ZrSe2 (space group R-3m), sheet, 1 layer by rVV10 → formation energy -1.2 eV atom⁻¹